Computed values

Task: estimate the transition-state theory on HSE06-D3(BJ)//r2SCAN+rVV10 with a ωB97M-V cluster correction result for the etch step H(g) → H (on the site's own Si), with the surface's Si-C parted (the first reaction of H• near the Si-O back bond of (*CH2)2(*O)SiF; CH2 in place of two of the site's O neighbours) on SiO2(101) surface in the α-cristobalite phase with a silanol number of 4.9 OH/nm² (single silanols) (cell area 1.63 nm²) (remark: r2SCAN+rVV10 missed its lab check on barriers; another bond may react more easily; semilocal DFT tends to lower or remove radicals' barriers).
Answer: log10 of the forward rate per vacant site (s⁻¹) from the gas at a reactant partial pressure of 1 Torr and 25 °C -11.3, log10 of the forward rate per vacant site (s⁻¹) from the gas at a reactant partial pressure of 1 Torr and 250 °C -4.4 and log10 of the forward rate per vacant site (s⁻¹) from the gas at a reactant partial pressure of 1 Torr and 600 °C -0.8